Simulation summary

HgZn2S2Te (space group P3m1, trigonal) was studied in r²SCAN, where its lattice constant a equals 4.079 Å, its lattice constant c equals 20.37 Å, its density equals 5.917 g/cm³ and its mean distance to the nearest neighbour equals 2.438 Å.
Within optB86b-vdW, 1T-Nb2CS2 (space group P-3m1, trigonal) (at 0.5 GPa) is found to have a density of states within about 0.2 eV of the Fermi level of 0.297 states/eV per atom.
Within HSEsol, Ge2TeS3 (space group C2, monoclinic) (+1% uniaxial strain along [010]) is found to have an onset of strong absorption (10 per μm) of 3.108 eV, a reflectance at 589 nm of 21.01 %, a refractive index at 589 nm of 2.692, an extinction coefficient at 589 nm of 0.000, a refractive index at 193 nm of 2.026 and an extinction coefficient at 193 nm of 1.846.
Within TASK, TiGe2O6 (space group P-31m, trigonal) is found to have a calculated band gap of 2.96 eV.